Computed values

Formula; Space group; Case; Functional; Remark; Result; measured
Co2HfAl; Fm-3m; -; r2SCAN; -; formation energy -0.6 eV per atom; -
YScSi₂O₇; C2; -; r2SCAN; -; bulk modulus 155 GPa; -
ZrNiAl; P6̄2m; -; r²SCAN+DMFT at 600 K with a fixed double counting, paramagnetic; -; "paramagnet's gap by DMFT 0.0 eV; mass enhancement by DMFT 1.10; electronic heat capacity coefficient γ by DMFT, per formula unit 2.6 mJ/(mol K²); largest instantaneous local moment along one axis by DMFT 1.03 μB; paramagnet's largest lasting local moment along one axis by DMFT 0.00 μB"; -
Ti5SnSb2; I4/mcm; (111) surface; r2SCAN; -; work function 4.0 eV; -
MgGa2GeN4; I-42m; -; r²SCAN+rVV10; -; bulk modulus 184 GPa; -
Na2MnTiS4; P2/m; -; HSE06; -; calculated band gap 0.5 eV; -
Ni5GeO4(BO3)2; Pmc21; -; r²SCAN+U; -; volume 9 Å³ per atom; -
Hf₃ZnO; Cmcm; -; r2SCAN; -; volume 16 Å³ per atom; -
HfWN₂(001) surface; P4/mmm; -; r2SCAN; perhaps lowered by a distortion; surface energy 1.3 J/m²; -
beta-arsenic telluride; -; -; r²SCAN+rVV10; -; formation energy 0.0 eV per atom; As2Te3 (C2/m): formation enthalpy -38 kJ/mol
In₂Te; P3̄m1; -; r²SCAN+rVV10; -; "shear modulus 18 GPa; Young's modulus 44 GPa"; -
TiPd₂; I4/mmm; -; r2SCAN; -; calculated band gap 0.0 eV; -
SrRu₃O₉; C2/m; -; r2SCAN; -; net magnetic moment 0.0 μB per atom; -
CsLiSO₃·2H₂O(001) surface; Cm; -; r²SCAN+rVV10; may be polar; surface energy 0.5 J/m²; -
chalcopyrite BeGeP₂(110) surface; -; -; r2SCAN; -; ionization potential 5.6 eV; -
Mn₆RhPt; P4/mmm; -; r2SCAN; -; net magnetic moment 0.9 μB per atom; -
LaV₃O₉; C222₁; -; HSEsol; -; volume 16 Å³ per atom; -
ZnAl₂Se₂S₂(101̄) surface; C2; -; r²SCAN+rVV10; -; surface energy 0.8 J/m²; -
SrAlSi5O2N7; P1; -; AFQMC on the volume (with the RPA's size correction); -; "bulk modulus by AFQMC 148.9 GPa; volume by AFQMC 12.21 Å³ per atom; correction by AFQMC to the volume 0.0 %"; -
Sc₃AlO₆; R3̄; -; r2SCAN; -; "shear modulus 95 GPa; Young's modulus 246 GPa"; -
Nb4CoSi; P4/mcc; -; PBEsol; -; net magnetic moment 0.0 μB per atom; -
LiAu4F5; I4; -; r²SCAN+rVV10; -; "density 11.48 g/cm³; energy above competing phases 270 meV/atom; cohesive energy 3.17 eV/atom"; -
Mg₅SeS₄; I4/mmm; -; diffusion Monte Carlo on cohesion (with LDA's fixed nodes, against r²SCAN); -; correction by diffusion Monte Carlo to the cohesive energy -0.06 eV per atom; -
Mn3GaC; Pm-3m; -; PBEsol+DMFT at 600 K with a fixed double counting, paramagnetic; -; "paramagnet's gap by DMFT 0.0 eV; largest instantaneous local moment along one axis by DMFT 2.99 μB; paramagnet's largest lasting local moment along one axis by DMFT 2.51 μB"; -